DFT results

Within r²SCAN, a Ni_Al center in B8 AlP (1 in 18) is found to have an a of 3.583 Å, a c-axis lattice parameter of 5.670 Å, a mean distance between the dopant and its 6 nearest neighbours of 2.458 Å and a change in average atomic volume of -1.058 %.